First-principles data

crystal  symmetry  method  remark  E_f [eV/atom]
GaAlRb2SiGe  Cm  r2SCAN-L  doubtful: it includes the strain energy of another functional's geometry  -0.19
YLaSiSe  R3m  PBEsol  -  -1.34
InAl3PAsSb2  Cm  PBEsol  -  -0.19
GaAl3As2PSb  Cm  PET-OMat-S (machine-learned potential)  -  -0.36
Cu2PtMg  P4/mmm  PET-OMat-S (machine-learned potential)  -  -0.38
Cu2ScCaGe2  P-3m1  PBEsol  -  -0.61
PdNaCsO2  C2/m  LDA  -  -1.31
HgCaSe2  R-3m  AM05  -  -1.11
AgCuSc2Se4  Cm  PBEsol  -  -1.08
NiMoTa2  P4/mmm  MACE-MPA-0 (machine-learned potential)  -  -0.15
Zn3Mg2S3Te2  R3m  r2SCAN+rVV10  -  -1.04
GaIn3N2Sb2  Cm  PBEsol  -  0.13
SrAgIn  Imm2  PET-OMAD-S (machine-learned potential)  -  -0.40
HRhS2  Pmn21  r2SCAN+D3(BJ)  -  -0.49
NaCd2GaO4  I-42m  MACE-MPA-0 (machine-learned potential)  -  -1.57
Li2SrCaSb2  P-3m1  LDA  doubtful: it includes the strain energy of another functional's geometry  -0.99
SnCdF6  P312  PBEsol+D3(BJ)  -  -2.38
Sn4CGe3  P3m1  r²SCAN  -  0.44
epsilon-Hf3N2  -  PBEsol  -  -1.57
Pt3PdSe4  C2/m  rev-vdW-DF2  doubtful: it includes the strain energy of another functional's geometry  -0.07
InAl5SbAs5  Cm  MACE-MPA-0 (machine-learned potential)  -  -0.15
MnHg2CdS4  Cm  LDA  not the ground state  -0.44
Ta4C2SiGe  P-6m2  r²SCAN  -  -0.58
HfCo2ZnGe2  P-3m1  vdW-DF2  -  -0.11